DFT results

r2SCAN+D3(BJ)-ATM gives a neutral Sc monovacancy in Ga9Hf2Sc (space group P4/mmm, #123) (48-atom cell) a density of states N(E) averaged over approximately E_F ± 0.4 eV of 0.325 states/eV per atom.
optB88-vdW gives N replacing S (site 4 of 8) in SnWTa2S8 (space group P1, #1) (1 in 16) a density of states N(E) averaged over approximately E_F ± 0.4 eV of 0.330 states/eV per atom.
PBEsol+SOC predicts that Zn replacing Ni in Ni2UP2 (space group I4/mmm, #139) (1 in 10) has a density of states N(E) averaged over approximately E_F ± 0.4 eV of 1.316 states/eV per atom, a net μ_spin per cell of 5.921 μB, a highest spin magnetic moment among all atomic sites of 1.119 μB and a largest single-atom μ_orb (magnitude) of 1.243 μB.
optB86b-vdW gives As replacing Sn in SnIr2SrSb (space group P4/nmm, #129) (25% As) a density of states N(E) averaged over approximately E_F ± 0.4 eV of 0.578 states/eV per atom.
DFT (r2SCAN) gives Al5Ag3 (space group P3m1, #156) a density of states N(E) averaged over approximately E_F ± 0.4 eV of 0.337 states/eV per atom.
DFT (r2SCAN) gives a neutral Si monovacancy in Ni2LaMgSi2 (space group P-3m1, #164) (24-atom cell) a density of states N(E) averaged over approximately E_F ± 0.4 eV of 0.550 states/eV per atom.
DFT (r2SCAN) gives the neutral He interstitial in W14TaTi (space group Cmmm, #65) (32-atom cell) a density of states N(E) averaged over approximately E_F ± 0.4 eV of 0.369 states/eV per atom.
rVV10 gives Pt2Sn2S3Se5 (space group P3m1, #156) a density of states N(E) averaged over approximately E_F ± 0.4 eV of 0.173 states/eV per atom.
r2SCAN+rVV10 predicts that Zr2PdNi3In2 (space group P-4m2) has a density of states N(E) averaged over approximately E_F ± 0.4 eV of 0.668 states/eV per atom.
DFT (PBEsol) gives Pb substituting for Sc in rock-salt ScN (space group Fm-3m) (1 in 16) a density of states N(E) averaged over approximately E_F ± 0.4 eV of 0.119 states/eV per atom.
DFT (PBEsol) gives Ti3Zn2N (space group P4132) a density of states N(E) averaged over approximately E_F ± 0.4 eV of 0.889 states/eV per atom.
DFT (r2SCAN) gives a neutral B interstitial in CaPt3B (space group P-31m) (30-atom cell) a density of states N(E) averaged over approximately E_F ± 0.4 eV of 0.318 states/eV per atom.